With r2SCAN+rVV10, we obtain for MnBi4Te7 [C2/m] an electric field gradient V_zz at Mn of -4.30 ×10²¹ V/m², a η_Q(Mn) of 0.05, an abs(C_Q) for Mn of 34.3 MHz and a highest nuclear quadrupole resonance frequency of manganese of 10.3 MHz.

With r2SCAN+U+rVV10, we obtain for MnK2Br4Cl2 [C2/m] an electric field gradient V_zz at Cl of 18.5 ×10²¹ V/m², a η_Q(Cl) of 0.03, an abs(C_Q) for Cl of 36.5 MHz and a highest nuclear quadrupole resonance frequency of chlorine of 18.3 MHz.

With r2SCAN, we obtain for Cr2CaSr4O6S2 [P-4m2] a mean local plus induced spin moment per Cr atom of 3 μ_B.

With r2SCAN+rVV10, we obtain for BaGe2As2 [P42mc] a K/G of 1.58, a speed of longitudinal sound waves of 4.19 km/s, a transverse speed of sound of 2.45 km/s, an average sound velocity of 2.72 km/s, a Debye temperature of 272 K and a minimum lattice thermal conductivity κ_min of 0.57 W m⁻¹ K⁻¹.

With r2SCAN, we obtain for Zn3In [Cmcm] an atomic volume of 17.6 Å3/atom.

With r2SCAN + SOC, we obtain for C24H16Cl2Cu2N2O2 [P-1] a hole-band spin splitting of 0.00 meV, a valence-band spin-splitting coefficient α of 0.00 eV Å, a CB spin splitting of 0.00 meV and a k-linear conduction-band spin-splitting coefficient of 0.00 eV Å.

Calculations on MgAg2Cl6 [P2_1/c] with r2SCAN+rVV10 yield a m_h* (∥ b) of 2.2 m_0, a hole eff. mass (11° from a) of 5.5 m_0 and a m_h at 11° to the (001) plane normal of 16 m_0.

Calculations on Rb2NaTcF6 [I4/mmm] with r2SCAN shifted to the HSE06 gap yield a static refractive index n(0) of 1.51, a high-frequency dielectric constant of 2.28, a 589 nm refractive index of 1.52, a static electronic birefringence of 0.004, an optical birefringence at 589 nm of 0.004 and an optical absorption edge at 1 μm⁻¹ (direct transitions only) of 4.48 eV.

With r2SCAN, we obtain for Sc2Hf6Zr [C2/m] a number of 3d electrons per scandium atom in filled states of 1.8, a band center ε_3d − E_F of occupied Sc states of -1.07 eV, a number of 5d electrons per hafnium atom in filled states of 3.0, a band center ε_5d − E_F of occupied Hf states of -1.50 eV, a number of 4d electrons per zirconium atom in filled states of 3.1 and a band center ε_4d − E_F of occupied Zr states of -1.26 eV.

Calculations on NpGaCaCl6 [P-31c] with r2SCAN+rVV10 yield an effective valence band density of states (300 K) of 1.5e+21 per cm³, an E(VB) − E(VB−1) in the spin channel of the valence-band maximum of 0.00 eV and an energy separation between the spin-up and spin-down valence-band maxima of 1.22 eV.

With r2SCAN+U shifted to the HSE06 gap, we obtain for NpU2Ba3O9 [C2/m] a computed optical absorption onset relative to E_g of 0.18 eV, an optical absorption edge at 10 μm⁻¹ (direct transitions only) of 3.66 eV, a direct-transition absorption coefficient α(589 nm) of 0.00 per μm and an ideal solar cell efficiency for a 0.5 μm thick absorber with direct absorption only of 13.8 %.

With r2SCAN, we obtain for Pd2VNb [P4/mmm] a Nb 4d PDOS at E_F (states/eV/Nb atom) of 1.16, a V 3d PDOS at E_F (states/eV/V atom) of 1.85 and a Pd 4d PDOS at E_F (states/eV/Pd atom) of 0.37.

With r2SCAN+U, we obtain for TiCrO3 [P1] a closest Ti–O contact distance of 1.93 Å and a closest Cr–O contact distance of 1.97 Å.

Calculations on CaAsP2 [P-1] with r2SCAN yield a CIE 1976 lightness of 67, an a* value of 0.00, a CIELAB b* of -2 and a chroma C* of 2.

With r2SCAN+rVV10, we obtain for AuTeSe [P3m1] a plasma frequency ω_p of 7.33 eV, a √⟨v_F²⟩ of 10.9 ×10⁵ m/s, a ρλ of 10.4 ×10⁻¹⁶ Ω m², a minimum plasma frequency of 7.09 eV, a largest intraband plasma frequency of 7.79 eV and a ρλ product along the best axis of 9.42 ×10⁻¹⁶ Ω m².

Calculations on Rh5LaGe2 [Immm] with r2SCAN yield a CIE 1976 lightness of 80, an a* value of 1, a CIELAB b* of 1 and a chroma C* of 1.